DFT results

Q: What does r²SCAN+rVV10 give for Li4Ra3Bi4 (space group Immm)?
A: The theoretical band gap is 0.00 eV.

Q: What does r²SCAN+rVV10 give for Y$_3$Ge$_5$Br (space group Pmmn, #59)?
A: The bulk modulus is 66 GPa.

Task: estimate the r2SCAN result for the calcium hafnium oxide Ca$_2$HfO$_4$ (space group Pbca, #61).
Answer: atomic volume 13.7 Å^3/atom

Q: What does r2SCAN give for the (101) surface of Sc5O2N3 (space group C2/m)?
A: The E$_{vac}$ − E$_F$ is 2.05 eV.

Task: estimate the r²SCAN+U result for CaFe$_2$Sb$_2$(PO$_4$)$_6$ (space group R-3, #148).
Answer: theoretical band gap 3.26 eV

Q: What does rev-vdW-DF2 give for Ac$_4$O$_3$I$_4$ (space group Pmm2, #25)?
A: The atomic volume is 29.9 Å^3/atom.

Q: What does r²SCAN+rVV10 give for La6Sn6V5S22 (space group P-1)?
A: The E$_{exf}$ is 34.9 meV/Å² and the non-dispersion part of the exfoliation energy is 15.7 meV/Å².

Q: What does PBEsol give for intermetallic Lu$_2$CuAl (space group P4/mmm, #123)?
A: The modulus of rigidity is 45 GPa and the modulus of elasticity is 114 GPa.

Q: What does r2SCAN give for the zirconium nitride Zr$_{19}$N$_{20}$ (space group R-3m, #166)?
A: The net magnetization is 0.00 Bohr magnetons per atom.

Task: estimate the r2SCAN result for Al35NbN36 (space group P3m1).
Answer: bulk modulus 208 GPa

Task: estimate the r²SCAN+U result for Ti$_3$GeO$_8$ (space group P-4m2, #115).
Answer: atomic volume 11.2 Å^3/atom

Q: What does HSE06 give for ThHf2O6 (space group C2/m)?
A: The theoretical minimum direct band gap is 6.74 eV.

Q: What does PBEsol give for a (10-17)-oriented surface of zirconium palladium nitride Zr$_3$Pd$_2$N$_2$ (space group R-3m, #166)?
A: The specific surface energy is 1.30 J m-2.

Task: estimate the HSEsol result for the zinc beryllium oxide ZnBe$_4$O$_5$ (space group Cmc2$_1$, #36).
Answer: theoretical minimum direct band gap 6.77 eV, calculated density 4.01 g/cm^3 and formation energy with respect to competing phases 43 meV per atom

Task: estimate the r²SCAN+rVV10 result for intermetallic Lu$_2$Ta$_2$W$_3$Re$_2$ (space group I4/mmm, #139).
Answer: bulk modulus 150 GPa

Q: What does r2SCAN give for a (001)-oriented surface of Sr$_4$ThB$_{10}$C$_{10}$ (space group P4/m, #83)?
A: The ΔE_H* (r2SCAN) is -1.15 eV, the DFT-r2SCAN CH$_3$ adsorption energy is -0.22 eV and the atomic hydrogen adsorption energy minus CH$_3$ adsorption energy from the r²SCAN meta-GGA is -0.92 eV.

Task: estimate the r2SCAN result for the tungsten iron boride WFeB$_2$ (space group Pmc2$_1$, #26).
Answer: calculated density 11.60 g/cm^3 and N(E$_F$) 0.44 per eV per atom

Q: What does HSE06 give for Sr5Bi2Sb2 (space group Cmce)?
A: The theoretical minimum direct band gap is 0.76 eV and the theoretical E$_g$ (with SOC) is 0.15 eV.

Q: What does r²SCAN+U give for GdYBi$_{22}$Cu$_8$O$_{48}$ (space group P1, #1)?
A: The theoretical band gap is 0.77 eV.

Task: estimate the r²SCAN+rVV10 result for Hg(HF)(OH)F (space group P2$_1$, #4).
Answer: calculated density 6.32 g/cm^3, formation energy with respect to competing phases 33 meV per atom and E$_{coh}$ 3.01 eV atom⁻¹

Task: estimate the r2SCAN result for Fe$_5$B$_2$As (space group I4/mcm, #140).
Answer: bulk modulus 177 GPa

Task: estimate the r²SCAN+U result for NaFeAs2O7 (space group C2).
Answer: calculated density 4.19 g/cm^3 and formation energy with respect to competing phases -12 meV per atom

Q: What does r²SCAN+rVV10 give for B$_2$TeF$_6$ (space group P4$_1$, #76)?
A: The net magnetization is 0.00 Bohr magnetons per atom.

Q: What does r2SCAN give for the mercury platinum oxide HgPtO$_2$ (space group P2$_1$/c, #14)?
A: The net magnetization is 0.00 Bohr magnetons per atom.